DFT results

DFT (r2SCAN) predicts that Cs2Na2SeTe [No. 99] has a max. Γ phonon freq. (computed cell) of 199.1 cm-1.
PET-MAD-S 1.6+D3(BJ) (machine-learned potential) predicts that KPbF3 [Pmmn] has a max. Γ phonon freq. (computed cell) of 452.9 cm-1.